Computed values

Within PBEsol+DMFT, WRu2Si (space group P4/mmm, no. 123) is found to have a largest screened d-shell local moment in the paramagnetic phase of 0.070 μB, a maximum instantaneous local moment of a d shell of 1.453 μB and a quasiparticle mass renormalisation of 1.074. Within r²SCAN, ordered ZnSe0.5S0.5 (space group Cm, no. 8) is found to have an average distance between S and its 4 nearest neighbours of 2.342 Å and an average distance between Se and its 4 nearest neighbours of 2.448 Å. SeO2 (space group Pmc21, no. 26) (uniaxial [010] strain of +2%) was studied in HSE06+D3, where its longest O–X distance (X = first-shell neighbor) equals 1.793 Å. MgPbCdCuTe4 (space group P2/m, no. 10) was studied in BLYP, where its mean density of states in a window of roughly ±0.2 eV centred on EF equals 0.472 states/eV per atom. PdCu2 (space group C2/m, no. 12) (+2.4% strain along [100], no Poisson relaxation) was studied in HSE06, where its computed bandgap equals 0.00 eV. Ga6P2As3Sb (space group P-4m2, no. 115) ((001)-plane biaxial strain: +1%) was studied in PBEsol (remark: without LO-TO splitting), where its ω_max(Γ) equals 345 cm^-1. Mg4GaSn (space group P4/mmm, no. 123) was studied in PBEsol, where its elastic stiffness coefficient c33 equals 76.81 GPa, its elastic stiffness coefficient c44 equals 30.72 GPa, its νH equals 0.243, its longitudinal sound velocity vl (polycrystalline) equals 4.917 km s⁻¹, its transverse elastic wave velocity in the polycrystal equals 2.864 km s⁻¹ and its Debye temperature from elastic constants equals 328.4 K. Within MACE-MPA-0 (machine-learned potential), ordered W0.5Mo0.5Si0.5Ge1.5 (space group Cm, no. 8) is found to have a Voigt–Reuss–Hill shear modulus of 137.1 GPa, a Young's modulus E in the Hill approximation of 328.0 GPa, a νH of 0.196, a longitudinal sound velocity vl (polycrystalline) of 6.114 km s⁻¹, a transverse elastic wave velocity in the polycrystal of 3.760 km s⁻¹ and a Debye temperature from elastic constants of 500.9 K. K2ZnO2 (space group Ibam, no. 72) was studied in PBEsol, where its εs equals 14.7. ordered Hf0.5Zr0.5O2 (space group Pc, no. 7) was studied in HSE06+BSE, where its ground-state direct-exciton binding energy equals 0.592 eV, its spectral position of the lowest-energy bright exciton equals 5.288 eV and its index of refraction at 589 nm (excitons included) equals 2.299. VCoGe (space group P63/mmc, no. 194) (-2.4% (0001) biaxial strain, out-of-plane dimension fixed) was studied in r²SCAN, where its ΔE vs. the undeformed cell equals 25.69 meV atom⁻¹ and its average in-plane stress (tensile positive) equals -14.88 GPa. CdRh2Sn (space group Fm-3m, no. 225) was studied in r²SCAN, where its mean density of states in a window of roughly ±0.2 eV centred on EF equals 0.621 states/eV per atom and its ⟨vF⟩ equals 3.925 10⁵ m/s. Within r²SCAN, CsLiHfBr4Cl2 (space group C2, no. 5) (remark: without LO-TO splitting) is found to have an ω_max(Γ) of 292 cm^-1. NiCu3Mg2 (space group P-3m1) was studied in PET-OMat-S (machine-learned potential), where its elastic stiffness coefficient c44 equals 32.17 GPa, its νH equals 0.384, its longitudinal sound velocity vl (polycrystalline) equals 4.424 km s⁻¹, its transverse elastic wave velocity in the polycrystal equals 1.923 km s⁻¹ and its Debye temperature from elastic constants equals 268.2 K. BaPdCdGa (space group R3m, no. 160) (using the BaPdInGa cell parameters) was studied in r2SCAN+SOC, where its mean density of states in a window of roughly ±0.2 eV centred on EF equals 0.558 states/eV per atom and its ⟨vF⟩ equals 5.264 10⁵ m/s. Ga4N2PAs (space group P3m1, no. 156) was studied in PBEsol, where its computed bandgap equals 0.00 eV.